When H bound to the Ta vacancy in TiTaN2 (space group I4_1/amd) is calculated with RPBE on rescaled r2SCAN geometries (remark: not checked against measurements; the real crystal is probably full of vacancies, unlike this ideal one; the lone vacancy reconstructs, with one Ti atom moved from its own site to a site of Ta), the log10 of the vacancies per host atom needed to trap half of the H (100 °C) is -17.6, the log10 of the vacancies per host atom needed to trap half of the H (400 °C) is -10.0 and the log10 of the vacancies per host atom needed to trap half of the H (800 °C) is -6.5.